Calculated properties

bare W(110), surface W atom (bonded to 10 W, and to S of the adsorbate; level with the adsorbate-free surface's top heavy atom; one of 2 alike) beside reacted MeSH (split into CH3S (on W) and H (on W)), coverage 0.88 per nm² by r²SCAN ΔSCF on r²SCAN+rVV10 geometries (remark: its lab check passed, but had no case like this; other products may be lower) → core-level W 4f7/2 binding energy (from the Fermi level, calibrated to one measured line) 31.18 eV, core-level W 4f7/2 binding-energy shift (relative to the substrate's own line) -0.21 eV, initial-state part of the W 4f7/2 shift (relative to the substrate's own line) -0.04 eV, final-state (screening) part of the W 4f7/2 shift (relative to the substrate's own line) -0.17 eV